Simulation summary

reaction MoCp2* → Mo(Cp)* + (Cp)* on Si-terminated tetragonal MoSi2(112) | harmonic transition-state theory on optB88-vdW//rev-vdW-DF2 (remark: the same calculation in rev-vdW-DF2 missed its lab check on barriers; the surface itself rearranges; the saddle is mainly another motion than the bond's breaking) | log10 kb (s⁻¹ per site, unit coverages) at 300 °C -4.2
*SiH2Cl → *SiH2 + *Cl over Mo(111) | harmonic transition-state theory on optB88-vdW//rev-vdW-DF2 (remark: the same calculation in rev-vdW-DF2 missed its lab check on barriers; no saddle was found on the path) | log10 kb (s⁻¹ per site, unit coverages) at 300 °C 6.0
the reaction TiI4* + Si* → TiI3* + SiI* on Si/Ti-terminated C54-TiSi2(131) (axes a < b < c) | harmonic transition-state theory on r2SCAN+rVV10//rev-vdW-DF2 (remark: the same calculation in rev-vdW-DF2 missed its lab check on barriers; the surface itself rearranges; close to its periodic image, so may depend on the cell's size) | log10 kb (s⁻¹ per site, unit coverages) at 300 °C 7.1
the reaction RuH(PF2)2(PF3)* → Ru(PF2)2(PF3)* + H* on Ru(0001) | harmonic transition-state theory on rev-vdW-DF2 (remark: this method missed its lab check on barriers; a ligand is bound by another atom than usual) | log10 kb (s⁻¹ per site, unit coverages) at 300 °C 9.9